{"formula": "Ca₃MoN₄", "sg": "Pnma, #62", "xc": "r2SCAN shifted to the HSE06 gap", "onset of direct absorption at 1 per μm [eV]": 3.26, "calculated onset above band gap [eV]": 0.33, "onset of direct absorption at 10 per μm [eV]": 3.61, "direct absorption at 589 nm [per μm]": 0.00, "efficiency of an ideal solar cell 0.5 μm thick by direct absorption [%]": 2.4}
{"formula": "Sr₄SbPBr₂", "sg": "P2/m, #10", "xc": "r2SCAN+rVV10", "electron mass (along b) [m_e]": 0.35, "electron mass (at 3° from [101]) [m_e]": 0.43, "electron mass (along [10−1]) [m_e]": 0.60}